Calculated properties

At the DFT-PBEsol level, CsSbSTe (R3m) shows a lowest zone-center optical phonon frequency (negative if imaginary) of 41.94 cm^-1, an average ε_∞ of 11.01 and a long-wavelength index of refraction (isotropic average) of 3.318. According to SevenNet-l3i5 (machine-learned potential), ZnPb5S6 (P-3m1, no. 164) has a lowest zone-center optical phonon frequency (negative if imaginary) of -68.02 cm^-1. At the DFT-PBEsol level, V3Ta2MoC3 (P3m1, no. 156) shows a lowest zone-center optical phonon frequency (negative if imaginary) of 61.76 cm^-1, a basal-plane ρ_e-ph at 300 K of 25.70 μΩ-cm, a c-axis ρ_e-ph at 300 K of 20.71 μΩ-cm, a λ_ep of 0.236 and an electronic mean free path at T = 300 K of 8.775 nm. At the DFT-PBEsol level, Ag5YSb (P4/mmm, no. 123) shows a lowest zone-center optical phonon frequency (negative if imaginary) of 39.83 cm^-1. At the DFT-PBEsol level, RhCu3Al4 (P4/mmm) shows a lowest zone-center optical phonon frequency (negative if imaginary) of 93.52 cm^-1. At the PET-OMat-S (machine-learned potential) level, K2AgIrCl6 (P-3m1) shows a lowest zone-center optical phonon frequency (negative if imaginary) of -37.64 cm^-1. At the DFT-r2SCAN level, Pd10NbTa (C2/m, no. 12) shows a lowest zone-center optical phonon frequency (negative if imaginary) of 71.84 cm^-1. At the PET-MAD-S 1.6 (machine-learned potential) level, C15 TiCo2 (Fd-3m) shows a lowest zone-center optical phonon frequency (negative if imaginary) of 46.26 cm^-1. According to DFT-PBEsol, PdInNiSn2 (P3m1) has a lowest zone-center optical phonon frequency (negative if imaginary) of 64.04 cm^-1. According to DFT-r2SCAN, AlIn3P2As2 (C2, no. 5) has a lowest zone-center optical phonon frequency (negative if imaginary) of 66.96 cm^-1. At the DFT-PBEsol level, SnCdLi2Se2Te2 (C2, no. 5) (with the lattice vectors of Li2CdGeSe2Te2) shows a lowest zone-center optical phonon frequency (negative if imaginary) of 36.39 cm^-1. At the HISS+SOC level, InCu2LaO4 (P-3m1, no. 164) ((0001) biaxial strain, ε = +1.5%) shows a lowest zone-center optical phonon frequency (negative if imaginary) of 33.25 cm^-1.